Calculated properties

| Formula | Symmetry | System | Functional | Remark | Result |
|---|---|---|---|---|---|
| PtPd3Au2 intermetallic | No. 123 | (110) slab, 11.9 Å thick layer | DFT-PBEsol | - | surface energy 1.74 J/m² |
| Bi2Sb4SeTe8 | - | neutral Se-on-Sb antisite (site 3 of 4) in a sheet, 30-atom cell | DFT-PBEsol | doubtful | work function 4.84 eV |
| thorium silicide (ThSi2) | No. 191 | neutral Si interstitial, 24-atom simulation cell, Si-rich chemical potentials | r2SCAN+SOC | doubtful: it includes the strain energy of another functional's geometry | defect formation energy 3.87 eV |
| TiGa6 intermetallic | No. 194 | neutral Ti on the Ga site (site 1 of 2), 28-atom simulation cell, Ga-rich chemical potentials | SevenNet-0 (machine-learned potential) | - | defect formation energy 1.26 eV |
| Sr2Pt4Si3 | C2 | - | DFT (r2SCAN) | - | lattice constant a 5.903 Å; lattice constant b 5.903 Å; lattice constant c 10.48 Å |
| titanium vanadium oxide (TiVO4) | No. 51 | (110) slab, 6.6 Å thick layer | WC | doubtful: it includes the strain energy of another functional's geometry | surface energy 1.17 J/m² |
| scandium rhodium cobalt silicide (ScRhCoSi2) | No. 119 | - | optB88-vdW | - | density of states within about 0.4 eV of the Fermi level 0.512 states/eV per atom |
| Nb2Co3Sn intermetallic | - | (10-10)-oriented film, thickness: approx. 9 Å, indexing: ordered cell, substitution: Ni for outermost Co | DFT-PBEsol | - | density of states within about 0.2 eV of the Fermi level 1.256 states/eV per atom |
| RbBaBr3 | Pmmn | - | MACE-MPA-0 (machine-learned potential) | - | lowest optical phonon at the zone centre (negative if imaginary) -25.13 cm⁻¹ |
| iron cobalt boride (Fe7CoB4) | No. 38 | neutral Co on the Fe site (site 5 of 5), 36-atom cell, chemical potentials of the pure elements | r2SCAN+rVV10 | - | defect formation energy 0.17 eV |
| PdLaGeP(100) | No. 129 | 6.2 Å thick layer | DFT (r2SCAN) | - | surface energy 1.26 J/m² |
| chalcopyrite SnZnP2 | No. 122 | Nb replacing Sn, substitution level 1/8 | DD-r2SCANH | - | calculated gap between filled and empty levels 0.481 eV; net spin moment of the cell 1 μB; largest spin moment on one atom 0.651 μB |
| Si4As3NO2 | No. 1 | - | SevenNet-0 (machine-learned potential) | - | volume 18.2 Å³ per atom |
| ordered Zr0.5Ti0.5TaSi4 | No. 38 | neutral H interstitial, 36-atom cell, chemical potentials of the pure elements | r2SCAN+SOC | doubtful: it includes the strain energy of another functional's geometry | defect formation energy 1.26 eV |
| magnesium cadmium zinc telluride (Mg3CdZn2Te6) | No. 8 | - | hybrid DFT (HSE06) | - | calculated widest gap near the Fermi level 2.342 eV; calculated gap between filled and empty levels 2.342 eV |
| copper manganese telluride (CuMnTe2) | No. 115 | neutral Mn on the Te site, 32-atom cell, chemical potentials of the pure elements | DFT (r2SCAN) | - | defect formation energy 2.21 eV |